First-principles data

| compound | space group | case | functional | remark | result |
|---|---|---|---|---|---|
| Ca3Pb3Bi6Te16 | #166 | Ag_i center | r2SCAN+rVV10 | - | binding energy of one added Ag atom 0.54 eV; volume that one added Ag atom takes up 22.7 Å³; change of the cell's net moment with one Ag atom added 0.00 μB |
| Li2PbCd13Se16 | #121 | Ag_i center | r2SCAN+rVV10 | may include the filling of a band | binding energy of one added Ag atom -0.21 eV |
| TlMg3In5Te12 | C2 | interstitial Ag | r2SCAN+rVV10 | may include the filling of a band | binding energy of one added Ag atom -0.55 eV |
| LiTlCd2Se4 | #121 | Ag_i center | r2SCAN+rVV10 | may include the filling of a band | binding energy of one added Ag atom -1.08 eV |
| MgHg2CdTe4 | #121 | Ag_i center | r2SCAN+rVV10 | may include the filling of a band | binding energy of one added Ag atom -1.26 eV |
| Zr2SeS3 | Imm2 | interstitial Ag | r2SCAN+rVV10 | may include the filling of a band | binding energy of one added Ag atom 0.12 eV |
| Cd5SeS4 | R3m | interstitial Ag | r2SCAN+rVV10 | may include the filling of a band | binding energy of one added Ag atom -1.79 eV |
| Li2CdSnTe4 | #31 | Ag_i center | r2SCAN+rVV10 | with one Li atom pushed out of its site, may include the filling of a band | binding energy of one added Ag atom -0.85 eV |